Zr$_{2}$Ti$_{4}$MoN$_{7}$ (C2/m) by HSE06 => density of states within about 0.4 eV of the Fermi energy 0.348 states/eV per atom
La$_{2}$Rh$_{4}$ZnGe$_{3}$ (P$\bar{4}$m2), neutral antisite Rh on the Ge sublattice (5-fold site), 30 atoms per supercell by r2SCAN => density of states within about 0.4 eV of the Fermi energy 0.566 states/eV per atom